Calculated properties

1. Ge$_6$Mo$_2$NbSi$_2$W in #44: revTPSS (remark: doubtful: it includes the strain energy of another functional's geometry) mixing energy relative to WMoSiGe$_3$ and NbMoSiGe$_3$ in the Amm2 structure 0.246 meV atom⁻¹
2. Ge$_2$InPd$_7$ in #69, Sb substitutional on Ge, 1 of 6 replaced: DFT-r2SCAN lattice parameter a 5.733 angstrom, unit-cell parameter b 5.732 angstrom, unit-cell parameter c 20.07 angstrom, average bond length at the dopant site (8 nearest neighbors) 2.607 angstrom, volume change per atom 1.865 %